First-principles data

At the HSE06 on r2SCAN geometries level, a Ga atom (bonded to 4 O; 3.45 Å from the defect) at an O vacancy (charge 0; the missing O was bonded to 1 In and 3 Zn; nearest metals In at 1.6 Å, Zn at 1.8 Å, Zn at 2.2 Å, Zn at 2.6 Å and In at 3.2 Å) in a-InGaZnO4 (remark: such values missed their lab check; a learned potential made the glass) shows a C_Q(⁷¹Ga) of 18.7 MHz.
According to DFT (r2SCAN), a Ga atom (bonded to 4 O at 1.83 to 1.88 Å) (the lower in coupling of 2 such) in non-crystalline In–Ga–Zn oxide with [In]:[Ga]:[Zn] = 2:2:1 (defect-free, quenched sample 1) (remark: such values missed their lab check; a learned potential made the glass) has a C_Q(⁷¹Ga) of -18.2 MHz and an electric field gradient asymmetry parameter of 0.61.